{"compound": "Ge(111), with one Cl on each top Ge atom, after adsorbing 2.4 O per nm²", "system": "reaction O(g) → O(surface), 1.25 nm² cell", "method": "r²SCAN+rVV10", "remark": "this method missed its lab check on metals; a rebuilt layer, which a real surface needn't reach", "mean reaction energy (from zero up to this coverage) [eV]": -4.81}